Computed values

With r2SCAN+D3(BJ)+SOC, we obtain for In₄AlAs₅ (space group I4̄) (remark: doubtful: it includes the strain energy of another functional's geometry) an E_form of -0.41 eV per atom.

With DFT-r2SCAN, we obtain for CaYSe2 (space group R-3m) an average volume per atom of 24.7 Å³/atom.

Calculations on Cd₂InAl₃O₈ (space group R3̄m) (on the lattice of Zn2InAl3O8) with evGW0@r2SCAN yield a calculated smallest valence-to-conduction band gap at the same k-point of 4.866 eV.

With DFT-HSE06, we obtain for AgZn2Ga (space group R3m) a calculated energy band gap of 0.00 eV.

Calculations on Lu₂Si₂S₇ (space group C2/m) with DFT-HSE06 yield a calculated smallest valence-to-conduction band gap at the same k-point of 3.078 eV.

With PET-OMat-S (machine-learned potential), we obtain for HfVZn (space group P4/nmm) an average volume per atom of 16.8 Å³/atom.

Calculations on In2Sb2S3Te3 (space group R-3m) (on the lattice of Bi2Sb2S3Te3) with r2SCAN+D3(BJ) (remark: doubtful) yield a near-Fermi-level density of states (DOS, window half-width ≈ 0.2 eV) of 0.277 states/eV per atom.

With DFT (LDA), we obtain for 1T-TiS₂ (+1% uniaxial strain along [11-20]) a lowest ω_opt(Γ) (< 0 if imaginary) of 188.8 cm-1.